Calculated properties

| crystal | symmetry | system | method | electronic DOS in a window of about ±0.4 eV centered on the Fermi energy [states/eV per atom] |
|---|---|---|---|---|
| Mo3ReS8 | Pm | +1.6% (001) biaxial strain | rSCAN | 0.246 |